crystal & case & functional & remark & result \\
\hline
hydroxylated m-ZrO$_{2}$($\bar{1}$11) with 4.5 × 10¹⁴ bridging OH/cm² & reaction [C2H5O]* + MoCl5 → Cl* + [C2H5O]MoCl4 at a full inhibitor layer of ethanol (bound by EtOH + OH* → C2H5O* + H2O; 4.5 per nm²), 1.33 nm² cell, gas at 10 Pa & transition-state theory on optB88-vdW//r2SCAN+rVV10 & not checked against measurements; from a constrained structure, not a true saddle; in the adsorbed product the ligand only bridges to the surface; the top may be a constrained point on the way into the layer; with estimated vibrations & log10(k$_{rev}$/s⁻¹) at 400 °C 2.2 \\
bare Cu(111) & reaction Mo(PhEt)2 → C16H19Mo* + H* (by C-H scission; Mo(PhEt)2 = bis(ethylbenzene)molybdenum), 1.48 nm² cell, gas at 10 Pa & transition-state theory on rev-vdW-DF2//r2SCAN+rVV10 & this method missed its lab check on sticking probabilities; the path was followed in a higher electronic state; the saddle may be that of another motion; with estimated vibrations & log10(k$_{rev}$/s⁻¹) at 250 °C 0.6 \\
bare W(110) surface & reaction Hf(NMe2)4 → C8H23HfN4* + H* (by C-H scission; Hf(NMe2)4 = tetrakis(dimethylamido)hafnium) at a full inhibitor layer of pentanenitrile (bound by BuCN → C5H8N* + ½ H2; 2.7 per nm²), less one molecule per cell,, 1.48 nm² cell, gas at 10 Pa & transition-state theory on rev-vdW-DF2//r2SCAN+rVV10 & not checked against measurements; an unconfirmed saddle; other bonds change too; with estimated vibrations & log10(k$_{rev}$/s⁻¹) at 250 °C 0.3 \\
bare Ru(0001) surface & reaction Cu(hfac)2 → C10HCuF12O4* + H* (by C-H scission; Cu(hfac)2 = bis(hexafluoroacetylacetonato)copper), 1.57 nm² cell, gas at 10 Pa & transition-state theory on optB88-vdW//r2SCAN+rVV10 & r2SCAN+rVV10 missed its lab check on sticking probabilities & log10(k$_{rev}$/s⁻¹) at 250 °C 0.7; log10 of the reaction probability per impingement at T = 250 °C 0.0 \\
bare TiN(100) slab & reaction C2H5S2* → C2H4 + HS* + S* at a full inhibitor layer of 1,2-ethanedithiol (bound by ethanedithiol → C2H5S2* + ½ H2; 3.4 per nm²), 1.78 nm² cell & transition-state theory on r2SCAN+rVV10 & this method missed its lab check on layers' densities and losses; a structure isn't fully relaxed; other bonds change too; the products may lie far above their lowest places; the reference surface relaxed to a lower form; with estimated vibrations & log10(k$_{rev}$/s⁻¹) at 250 °C 0.5 \\
bare Mo(110) surface & reaction MoO2Cl2 → MoO2Cl2* (between the inhibitors) at a full inhibitor layer of octylphosphonic acid (bound by OctPO3H2 → PC8H18O3* + ½ H2; 5.9 per nm²), less one molecule per cell,, 1.54 nm² cell, gas at 10 Pa & transition-state theory on r2SCAN+rVV10 & not checked against measurements; a product has no bond to the surface, and might desorb; from a constrained structure, not a true saddle; other bonds change too; the reference layer relaxed to a lower form; the top may be a constrained point on the way into the layer; with estimated vibrations & log10(k$_{rev}$/s⁻¹) at 400 °C -9.9 \\
distorted cubic TaN(100), bare & reaction MoCl5 → MoCl4* + Cl* at a full inhibitor layer of 3-hexyne (bound by hexyne → C6H9* + ½ H2; 3.2 per nm²), 1.54 nm² cell, gas at 10 Pa & transition-state theory on rev-vdW-DF2//r2SCAN+rVV10 & not checked against measurements; each molecule is taken to wait as the bound ion; from a constrained structure, not a true saddle; its electronic state is in doubt; the ideal slab's distortion is peculiar to this cell; the inhibitors move aside, over an unknown barrier; the top may be a constrained point on the way into the layer; with estimated vibrations & log10(k$_{rev}$/s⁻¹) at 400 °C 11.0 \\
a-MoO$_{3}$ with 4.1 OH/nm² (Mo native oxide model) & reaction RuCp2 → C10H9Ru* + H* (by C-H scission, and then H2O leaves to the gas, taking the surface's OH with it; RuCp2 = bis(cyclopentadienyl)ruthenium), 1.46 nm² cell, gas at 10 Pa & transition-state theory on rev-vdW-DF2//r2SCAN+rVV10 & this method missed its lab check on sticking probabilities; a lower path may exist; a spin crossing wasn't calculated; a structure isn't fully relaxed; from a constrained structure, not a true saddle; its electronic state is in doubt; one patch of a glass that a learned potential made; the path was followed in a higher electronic state; with estimated vibrations & log10(k$_{rev}$/s⁻¹) at 250 °C -0.2; log10 of the reaction probability per impingement at T = 250 °C -10.7 \\
Si(100)-2×1:H, with a single H on every dimer atom & reaction Si-H* + MoOCl4 → Si-Cl* + MoHOCl3, 1.18 nm² cell, gas at 10 Pa & transition-state theory on rev-vdW-DF2//r2SCAN+rVV10 & this method missed its lab check on sticking probabilities & log10(k$_{rev}$/s⁻¹) at 250 °C 6.4; log10 of the reaction probability per impingement at T = 250 °C -5.9 \\
disordered RuO2 layer on Ru(0001), with 3.8 OH per nm² (a model of ruthenium's native oxide) & reaction O-H* + Ti(NMe2)4 → O-Ti(NMe2)3* + HNMe2 (Ti(NMe2)4 = tetrakis(dimethylamido)titanium), 1.57 nm² cell, gas at 10 Pa & transition-state theory on r2SCAN+rVV10 & this method missed its lab check on sticking probabilities; a structure isn't fully relaxed; one patch of a glass that a learned potential made & log10(k$_{rev}$/s⁻¹) at 250 °C 7.0; log10 of the reaction probability per impingement at T = 250 °C 0.0 \\
clean TiSi$_{2}$(001) with the C54 structure & reaction Ru(EtCp)(dmpd) → C14H19Ru* + H* (by C-H scission; Ru(EtCp)(dmpd) = (2,4-dimethylpentadienyl)(ethylcyclopentadienyl)ruthenium), 1.57 nm² cell, gas at 10 Pa & transition-state theory on rev-vdW-DF2//r2SCAN+rVV10 & this method missed its lab check on sticking probabilities; a higher saddle may lie on the way; other bonds change too; the slab has a lower form; with estimated vibrations & log10(k$_{rev}$/s⁻¹) at 250 °C -1.7 \\
OH-covered wurtzite CoO(0001) (5.7 bridging OH/nm²) as a model for the native oxide on Co & reaction MoCl5 → MoCl4* + Cl* at a full inhibitor layer of 3-hexyne (bound by hexyne + H* → C6H11*; 2.8 per nm²), 1.40 nm² cell, gas at 10 Pa & transition-state theory on rev-vdW-DF2//r2SCAN+rVV10 & not checked against measurements; from a constrained structure, not a true saddle; its electronic state is in doubt; this method nearly closes the oxide's gap; with estimated vibrations & log10(k$_{rev}$/s⁻¹) at 400 °C 4.6 \\
bare CoSi2(111), ending in a Si-Co-Si trilayer & reaction HfCl4 → HfCl3* + Cl* at a full inhibitor layer of (dimethylamino)trimethylsilane (bound by SiMe3(NMe2) → SiC5H14N* + H*; 2.7 per nm²), less one molecule per cell,, 1.10 nm² cell, gas at 10 Pa & transition-state theory on rev-vdW-DF2//r2SCAN+rVV10 & not checked against measurements; from a constrained structure, not a true saddle; the top may be a constrained point on the way into the layer; with estimated vibrations & log10(k$_{rev}$/s⁻¹) at 250 °C 9.3; base-10 logarithm of the per-site forward rate in s⁻¹ at 250 °C, assuming no reverse reaction 2.9 \\
4H-SiC(0001) surface with one OH group bonded to each topmost Si & reaction Mo(PhEt)2 → Mo(PhEt)* + PhEt (Mo(PhEt)2 = bis(ethylbenzene)molybdenum), 0.98 nm² cell, gas at 10 Pa & transition-state theory on HSE06-D3(BJ)//r2SCAN+rVV10 & r2SCAN+rVV10 missed its lab check on sticking probabilities; a lower path may exist; crowded by its periodic images; its electronic state is in doubt; on the hexagonally stacked one of this polytype's two terraces; the path was followed in a higher electronic state; the saddle covers only part of the step; the saddle may be that of another motion & log10(k$_{rev}$/s⁻¹) at 250 °C 1.7 \\
hydroxylated wurtzite ZnO(0001) (5.6 bridging OH/nm²) & reaction Ru(tmm)(CO)3 → RuC7H6O3* (in which the surface's O-H bond parts; Ru(tmm)(CO)3 = tricarbonyl(trimethylenemethane)ruthenium) at a full inhibitor layer of (dimethylamino)trimethylsilane (bound by SiMe3(NMe2) + H* → SiC3H9* + C2H7N; 2.8 per nm²), less one molecule per cell,, 1.44 nm² cell, gas at 10 Pa & transition-state theory on optB88-vdW//r2SCAN+rVV10 & not checked against measurements; other bonds change too; the polar slab has an unscreened field; with estimated vibrations & log10(k$_{rev}$/s⁻¹) at 250 °C 4.2 \\
amorphous HfO$_{2}$ surface bearing 6.7 OH groups per nm² & reaction [C6H6N]* + Hf(OiPr)4 → OiPr* + [C6H6N]Hf(OiPr)3 (Hf(OiPr)4 = tetraisopropoxohafnium) at a full inhibitor layer of aniline (bound by aniline + OH* → C6H6N* + H2O; 4.2 per nm²), less one molecule per cell,, 1.19 nm² cell, gas at 10 Pa & transition-state theory on rev-vdW-DF2//r2SCAN+rVV10 & not checked against measurements; from a constrained structure, not a true saddle; in the adsorbed product the ligand only bridges to the surface; one patch of a glass that a learned potential made; with estimated vibrations & log10(k$_{rev}$/s⁻¹) at 250 °C 10.3 \\